[rev-vdW-DF2] dissociation of adsorbed N2O to adsorbed NO and N on Ru(0001) with 2.5 preadsorbed acetylacetonate ligands per nm², 1.59 nm² cell, acac: acetylacetonate: N–N separation in the transition state of the bond undergoing scission = 1.75 Å, absolute value of the transition-state imaginary frequency, frozen slab = 246 cm⁻¹, net atomic Bader charges summed over the adsorbate in the transition state = -1.33 e, ZPE correction to Ea,fwd = -0.02 eV
[rev-vdW-DF2] NH2N* dissociation to NH2* + N* at the (100) surface of rhodium: N–N separation in the transition state of the bond undergoing scission = 1.98 Å, absolute value of the transition-state imaginary frequency, frozen slab = 349 cm⁻¹, net atomic Bader charges summed over the adsorbate in the transition state = -0.59 e, ZPE correction to Ea,fwd = -0.05 eV